Calculations on Sm3FeAlS7 in P63 with r2SCAN yield an average self-force constant of Sm of 118 N/m, an average self-force constant of Fe of 67 N/m, an average self-force constant of Al of 219 N/m and an average self-force constant of S of 122 N/m.